Calculations on monoclinic HfTiS4 (space group #10) with HSE06+SOC yield a largest principal value of the undoped σ/τ tensor at 600 K of 0.00040 ×10¹⁸ per Ω m s, a largest principal value of the undoped σ/τ tensor at 900 K of 0.027 ×10¹⁸ per Ω m s, a relaxation-time-normalized conductivity at 600 K (undoped, second-highest principal value) of 0.00035 ×10¹⁸ per Ω m s, a relaxation-time-normalized conductivity at 900 K (undoped, second-highest principal value) of 0.021 ×10¹⁸ per Ω m s, an undoped σ/τ along the least conducting axis at 600 K of 0.00029 ×10¹⁸ per Ω m s and an undoped σ/τ along the least conducting axis at 900 K of 0.020 ×10¹⁸ per Ω m s.
Calculations on trigonal Mg3Cu2Zn2P4 (space group #164) with r2SCAN+SOC (remark: The undoped crystal's own electrons and holes change the coefficient by 10 μV/K or more up to 10²⁰ per cm³ at 300 K, up to 10²⁰ at 600 K and up to 10²⁰ at 900 K, and the second set's often at heavier doping and lower temperature too. Those values, of which some even have their sign reversed, hang on the overlap, and on giving electrons and holes the same relaxation time. r2SCAN can close a real gap. HSE06 gives these bands a gap of 0.13 eV) yield an intrinsic σ/τ along the a axis at 300 K of 18 ×10¹⁸ per Ω m s, an intrinsic σ/τ along the a axis at 600 K of 22 ×10¹⁸ per Ω m s, an intrinsic σ/τ along the a axis at 900 K of 27 ×10¹⁸ per Ω m s, a c-axis electrical conductivity per relaxation time σ/τ of the undoped material at 300 K of 6.8 ×10¹⁸ per Ω m s, a c-axis electrical conductivity per relaxation time σ/τ of the undoped material at 600 K of 9.1 ×10¹⁸ per Ω m s and a c-axis electrical conductivity per relaxation time σ/τ of the undoped material at 900 K of 12 ×10¹⁸ per Ω m s.
Calculations on hexagonal ZnMoN2 (space group #186) with r2SCAN+SOC (remark: The undoped crystal's own electrons and holes change the coefficient by 10 μV/K or more up to 10¹⁹ per cm³ at 300 K, up to 10²⁰ at 600 K and up to 10²⁰ at 900 K, and the second set's often at heavier doping and lower temperature too. Those values, of which some even have their sign reversed, hang on the gap, and on giving electrons and holes the same relaxation time. r2SCAN usually makes a gap too narrow. HSE06 gives these bands a gap of 0.53 eV) yield a σ/τ (undoped, 300 K) of 0.63 ×10¹⁸ per Ω m s, a σ/τ (undoped, 600 K) of 3.0 ×10¹⁸ per Ω m s and a σ/τ (undoped, 900 K) of 6.6 ×10¹⁸ per Ω m s.
Calculations on monoclinic Pt2TeSe3 (space group #12) with HSE06+SOC yield a largest principal value of the undoped σ/τ tensor at 300 K of 0.014 ×10¹⁸ per Ω m s, a largest principal value of the undoped σ/τ tensor at 600 K of 0.64 ×10¹⁸ per Ω m s, a largest principal value of the undoped σ/τ tensor at 900 K of 2.8 ×10¹⁸ per Ω m s, a relaxation-time-normalized conductivity at 300 K (undoped, second-highest principal value) of 0.0099 ×10¹⁸ per Ω m s, a relaxation-time-normalized conductivity at 600 K (undoped, second-highest principal value) of 0.51 ×10¹⁸ per Ω m s and a relaxation-time-normalized conductivity at 900 K (undoped, second-highest principal value) of 2.4 ×10¹⁸ per Ω m s.
Calculations on TlSe-type TlInTe2 with HSE06+SOC yield an intrinsic σ/τ along the a axis at 600 K of 0.0021 ×10¹⁸ per Ω m s, an intrinsic σ/τ along the a axis at 900 K of 0.054 ×10¹⁸ per Ω m s, a c-axis electrical conductivity per relaxation time σ/τ of the undoped material at 600 K of 0.0015 ×10¹⁸ per Ω m s and a c-axis electrical conductivity per relaxation time σ/τ of the undoped material at 900 K of 0.043 ×10¹⁸ per Ω m s.
Calculations on monoclinic NaSbS2 with r2SCAN+SOC yield a largest principal value of the undoped σ/τ tensor at 600 K of 0.00013 ×10¹⁸ per Ω m s, a largest principal value of the undoped σ/τ tensor at 900 K of 0.011 ×10¹⁸ per Ω m s, a relaxation-time-normalized conductivity at 600 K (undoped, second-highest principal value) of 0.00011 ×10¹⁸ per Ω m s, a relaxation-time-normalized conductivity at 900 K (undoped, second-highest principal value) of 0.0087 ×10¹⁸ per Ω m s, an undoped σ/τ along the least conducting axis at 600 K of 2.4e-05 ×10¹⁸ per Ω m s and an undoped σ/τ along the least conducting axis at 900 K of 0.0019 ×10¹⁸ per Ω m s.
With r2SCAN+SOC, we obtain for monoclinic Cu2Ga2TeS3 (space group #5) (remark: The undoped crystal's own electrons and holes change the coefficient by 10 μV/K or more up to 10¹⁸ per cm³ at 900 K, and the second set's often at heavier doping and lower temperature too. Those values hang on the gap, and on giving electrons and holes the same relaxation time. r2SCAN usually makes a gap too narrow. HSE06 gives these bands a gap of 1.74 eV) a largest principal value of the undoped σ/τ tensor at 600 K of 0.00036 ×10¹⁸ per Ω m s, a largest principal value of the undoped σ/τ tensor at 900 K of 0.016 ×10¹⁸ per Ω m s, a relaxation-time-normalized conductivity at 600 K (undoped, second-highest principal value) of 0.00033 ×10¹⁸ per Ω m s, a relaxation-time-normalized conductivity at 900 K (undoped, second-highest principal value) of 0.016 ×10¹⁸ per Ω m s, an undoped σ/τ along the least conducting axis at 600 K of 0.00030 ×10¹⁸ per Ω m s and an undoped σ/τ along the least conducting axis at 900 K of 0.014 ×10¹⁸ per Ω m s.
With HSE06+SOC, we obtain for rhombohedral Ag3AsO4 (space group #161) an intrinsic σ/τ along the a axis at 900 K of 0.0021 ×10¹⁸ per Ω m s and a c-axis electrical conductivity per relaxation time σ/τ of the undoped material at 900 K of 0.0026 ×10¹⁸ per Ω m s.